GGA-PBEsol run on 4H-SiC, substitutional zirconium on the carbon site, polytype 4H, site C(k), defect charge +1, unpaired electrons: 1, Zr off-site after relaxation (remark: from a small supercell, whose images affect the defect strongly) finished: distance r(Zr–Si) to the 4th nearest Si (counting atoms neighbouring Zr or its site before relaxation) = 2.66 angstrom, longitudinal spring constant between zirconium and its 4th nearest silicon atom among the neighbors of its relaxed and initial positions = 6.1 eV/Å²